{"compound": "Sn1 Te1", "space_group": "Pnma", "method": "r2SCAN + SOC", "remark": "The undoped crystal's own electrons and holes change the coefficient by 10 μV/K or more up to 10¹⁸ per cm³ at 300 K, up to 10¹⁹ at 600 K and up to 10²⁰ at 900 K, and the second set's often at heavier doping and lower temperature too. Those values, of which some even have their sign reversed, hang on the gap, and on giving electrons and holes the same relaxation time. r2SCAN usually makes a gap too narrow. HSE06 gives these bands a gap of 0.37 eV", "undoped conductivity σ along lattice vector c divided by scattering time τ at 300 K [×10¹⁸ per Ω m s]": 0.024, "undoped conductivity σ along lattice vector c divided by scattering time τ at 600 K [×10¹⁸ per Ω m s]": 0.49, "undoped conductivity σ along lattice vector c divided by scattering time τ at 900 K [×10¹⁸ per Ω m s]": 1.6}
{"compound": "Ag1 Ga1 S4 Si1", "space_group": "I-4", "method": "r²SCAN", "r.m.s. amplitude of thermal vibration of S along the c-axis at T = 298 K [angstrom]": 0.121, "u_rms of S perpendicular to c at 298 K [angstrom]": 0.107}
{"compound": "Al2 C1 N1 O1 Sc1", "space_group": "R-3m", "system": "electrons in the conduction band", "method": "HSE06 + SOC", "absolute Seebeck coefficient S(T = 600 K) at doping level N = 1e+18 cm⁻³ [μV K⁻¹]": -625, "absolute Seebeck coefficient S(T = 600 K) at doping level N = 1e+19 cm⁻³ [μV K⁻¹]": -427, "absolute Seebeck coefficient S(T = 600 K) at doping level N = 1e+20 cm⁻³ [μV K⁻¹]": -230, "absolute Seebeck coefficient S(T = 600 K) at doping level N = 1e+21 cm⁻³ [μV K⁻¹]": -69}
{"compound": "3R-ZrCl2", "system": "at 600 K", "method": "r2SCAN+rVV10", "cubic force at classical thermal amplitudes (% of harmonic)": 22, "percentage contribution of four-phonon processes to the scattering of heat-carrying phonons": 8, "percentage contribution of tunneling to thermal conductivity": 0.00}